Simulation summary

r²SCAN+D3(BJ) predicts that Cu8Li5Zn (C2/m) has a calculated band gap of 0.00 eV.

r2SCAN gives LaPd₂Sc(110) surface (P4/mmm, no. 123) (11.9 Å film) a calculated band gap of 0.00 eV.

PBEsol+DMFT gives BaMnP₂Se₈ (P3̄, no. 147) a largest lasting moment of a d shell in the paramagnet of 3.511 μB and a largest instantaneous moment of a d shell of 3.710 μB.

r2SCAN gives a (001)-oriented film of Hf₄MgN₅ (about 9 Å thick ({100} on the underlying cubic axes), with Ca for the outermost Mg) a work function of 1.56 eV.

HISS gives the point defect N_C in C₂Hf₄SbTe (P6̄m2, no. 187) (1 in 8) a density of states within about 0.4 eV of the Fermi level of 0.227 states/eV per atom.

r2SCAN predicts that the neutral point defect V_Sn (next to 3 Ag, 3 Pd and 6 Sn) in Ag₅PdSn₂ (P3m1, no. 156) (32-atom cell) has a density of states within about 0.4 eV of the Fermi level of 0.338 states/eV per atom.

HSE06 gives Co₃Ni₃Pt(101̄0) surface (P6₃/m, no. 176) (11.5 Å film) a density of states within about 0.2 eV of the Fermi level of 0.236 states/eV per atom, a spin polarisation near the Fermi level of -34.83 % and a largest spin moment on one atom of 2.239 μB.

optPBE-vdW gives Co₃Ru(112̄0) surface (P6̄m2, no. 187) (3.8 Å film) a calculated band gap of 0.00 eV.

MACE-MPA-0 (machine-learned potential) gives Se₃TaTe (Ama2, no. 40) a transverse speed of sound in a polycrystal of 1.797 km/s and an elastic Debye temperature of 202.1 K.

r²SCAN+rVV10 predicts that NbW2S4Te2 (Cm) has a volume of 21.0 Å³ per atom.

HSEsol gives CdGa₃VZn₂ (C2/m, no. 12) a density of states within about 0.4 eV of the Fermi level of 0.246 states/eV per atom, a shear modulus (Hill average) of 59.13 GPa, a Young's modulus (Hill average) of 149.0 GPa, a Poisson's ratio (Hill average) of 0.260, a longitudinal speed of sound in a polycrystal of 4.989 km/s and a transverse speed of sound in a polycrystal of 2.841 km/s.

HSE06 gives the neutral point defect Ge_S (next to 1 Cr, 1 Cu and 2 Ge) in CrCuGeS₄ (C2/m, no. 12) (28-atom cell, from the pure elements) (remark: doubtful: it includes the strain energy of another functional's geometry) a formation energy of 2.90 eV.

PBEsol gives AgAlY(101̄0) surface (P6̄2m, no. 189) (12.4 Å film) a surface energy of 1.42 J/m².

PBEsol predicts that Fe₄MnNi (Amm2, no. 38) has a lowest optical phonon at the zone centre (negative if imaginary) of 120.9 cm⁻¹.

HSE06 gives Mg₃Pt₂Rh(101̄0) surface (P3̄m1, no. 164) (11.4 Å film) (remark: doubtful: it includes the strain energy of another functional's geometry) a surface energy of 1.85 J/m².

r2SCAN predicts that Ge₅Si(100) surface (P2₁, no. 4) (11.8 Å film, hydrogen-capped) has a calculated band gap of 1.28 eV.